Simulation summary

r2SCAN+rVV10 run on digallium pentatelluride [P4/nnc] finished: mass density = 5.80 g/cm3, formation energy with respect to competing phases = 25 meV per atom, cohesive energy = 2.92 eV atom⁻¹; vs measured: Ga2Te5 (tetragonal, I4/m): density = 5.85 g/cm³ (single crystal, directly measured density)
r2SCAN run on cubic TcSrO3 finished: mass density = 6.24 g/cm3, formation energy with respect to competing phases = 10 meV per atom, cohesive energy = 5.73 eV atom⁻¹
r2SCAN+rVV10 run on WLiN2 [P6_3/mmc] finished: mass density = 9.54 g/cm3, formation energy with respect to competing phases = 108 meV per atom, cohesive energy = 5.63 eV atom⁻¹, electronic density of states at the Fermi level N(EF) = 0.44 per eV per atom
r2SCAN+rVV10 run on HgGeTe [P3m1] finished: mass density = 8.19 g/cm3, formation energy with respect to competing phases = 133 meV per atom, cohesive energy = 2.40 eV atom⁻¹, electronic density of states at the Fermi level N(EF) = 0.21 per eV per atom
r2SCAN+U run on MoO(OH) [P21/m] finished: mass density = 5.07 g/cm3, formation energy with respect to competing phases = -14 meV per atom
r2SCAN run on Ga2NiLa [C2/m] finished: mass density = 7.08 g/cm3, cohesive energy = 4.24 eV atom⁻¹, electronic density of states at the Fermi level N(EF) = 0.654 per eV per atom
r2SCAN run on Ba9Mn7O20 [C2/c] finished: mass density = 5.95 g/cm3, formation energy with respect to competing phases = 21 meV per atom, cohesive energy = 5.32 eV atom⁻¹
r2SCAN run on BiNb7 [Im-3m] finished: mass density = 9.54 g/cm3, formation energy with respect to competing phases = 49 meV per atom, cohesive energy = 5.89 eV atom⁻¹, electronic density of states at the Fermi level N(EF) = 0.70 per eV per atom
r2SCAN run on Zr4AlN3 [P6_3/mmc], NSP calculation finished: mass density = 6.34 g/cm3, cohesive energy = 6.67 eV atom⁻¹, electronic density of states at the Fermi level N(EF) = 0.244 per eV per atom
r2SCAN+U run on V2Cu5O8 [P-4] finished: mass density = 4.96 g/cm3, formation energy with respect to competing phases = 31 meV per atom, electronic density of states at the Fermi level N(EF) = 0.26 per eV per atom
PBEsol run on Cd2CuLa5 [I4/mcm] finished: mass density = 7.09 g/cm3, formation energy with respect to competing phases = 68 meV per atom, electronic density of states at the Fermi level N(EF) = 1.40 per eV per atom
r2SCAN+rVV10 run on CsAg4GaSnAs4Se12 [I-4] finished: mass density = 5.25 g/cm3, formation energy with respect to competing phases = 19 meV per atom, cohesive energy = 3.15 eV atom⁻¹
r2SCAN+rVV10 run on In2HgO4 [Fd-3m] finished: mass density = 8.30 g/cm3, formation energy with respect to competing phases = 25 meV per atom, cohesive energy = 3.96 eV atom⁻¹
r2SCAN run on HfZnF6 [R-3] finished: mass density = 5.11 g/cm3, formation energy with respect to competing phases = 10 meV per atom, cohesive energy = 5.15 eV atom⁻¹
r2SCAN run on Sn2GeTe3 [Pnma] finished: mass density = 5.91 g/cm3, formation energy with respect to competing phases = 31 meV per atom, cohesive energy = 3.04 eV atom⁻¹
r2SCAN+rVV10 run on Cs2TlAsTe3 [P213] finished: mass density = 5.22 g/cm3, formation energy with respect to competing phases = 19 meV per atom, cohesive energy = 2.76 eV atom⁻¹
r2SCAN run on silicon dioxide [Ama2] finished: mass density = 2.19 g/cm3, formation energy with respect to competing phases = 6 meV per atom; vs measured: SiO2 (amorphous, fused quartz glass): density = 2.2 g/cm³ (293 K)
r2SCAN+U run on V3Nb6O11 [C2/m] finished: mass density = 6.27 g/cm3, formation energy with respect to competing phases = 20 meV per atom
r2SCAN run on AlSc6CoO12 [R-3] finished: mass density = 4.14 g/cm3, formation energy with respect to competing phases = 15 meV per atom, cohesive energy = 6.79 eV atom⁻¹
r2SCAN run on Mo2Ge3 [P-4c2] finished: mass density = 8.14 g/cm3, cohesive energy = 4.50 eV atom⁻¹, electronic density of states at the Fermi level N(EF) = 0.379 per eV per atom
r2SCAN+rVV10 run on Ru8Zn3Te19 [Cmc2_1] finished: mass density = 8.29 g/cm3, formation energy with respect to competing phases = 58 meV per atom, cohesive energy = 3.92 eV atom⁻¹
r2SCAN run on aluminum monosulfide [P-3m1] finished: mass density = 2.14 g/cm3, formation energy with respect to competing phases = 28 meV per atom, cohesive energy = 4.28 eV atom⁻¹
r2SCAN+rVV10 run on SnInGeAs [R3m] finished: mass density = 5.58 g/cm3, formation energy with respect to competing phases = 40 meV per atom, cohesive energy = 3.45 eV atom⁻¹
r2SCAN run on TaRbTeO6 [Imma] finished: mass density = 5.99 g/cm3, formation energy with respect to competing phases = -80 meV per atom, cohesive energy = 5.26 eV atom⁻¹
r2SCAN run on Cr2Co4O9 [P-3c1] finished: mass density = 6.06 g/cm3, formation energy with respect to competing phases = 29 meV per atom, cohesive energy = 5.10 eV atom⁻¹
r2SCAN run on SnPdLi2 [F-43m] finished: mass density = 6.24 g/cm3, formation energy with respect to competing phases = -28 meV per atom, cohesive energy = 3.22 eV atom⁻¹, electronic density of states at the Fermi level N(EF) = 0.33 per eV per atom
r2SCAN run on MnRaO3 [P6_3/mmc] finished: mass density = 7.61 g/cm3, formation energy with respect to competing phases = -47 meV per atom, cohesive energy = 5.21 eV atom⁻¹
r2SCAN run on Al3Ni4Mn [Im-3m] finished: mass density = 6.48 g/cm3, formation energy with respect to competing phases = 24 meV per atom, cohesive energy = 4.64 eV atom⁻¹, electronic density of states at the Fermi level N(EF) = 0.37 per eV per atom
r2SCAN+rVV10 run on RuWN2 [P63/mmc], no spin finished: mass density = 13.06 g/cm3, cohesive energy = 6.01 eV atom⁻¹, electronic density of states at the Fermi level N(EF) = 1.033 per eV per atom
r2SCAN run on MnCrNdB6 [Imm2] finished: mass density = 6.18 g/cm3, electronic density of states at the Fermi level N(EF) = 0.226 per eV per atom
r2SCAN run on Sc4N3 [C2/m] finished: mass density = 3.97 g/cm3, cohesive energy = 6.23 eV atom⁻¹, electronic density of states at the Fermi level N(EF) = 0.27 per eV per atom
r2SCAN run on AlIn2Li2Ge2As [Cc] finished: mass density = 4.72 g/cm3, formation energy with respect to competing phases = 51 meV per atom, cohesive energy = 3.12 eV atom⁻¹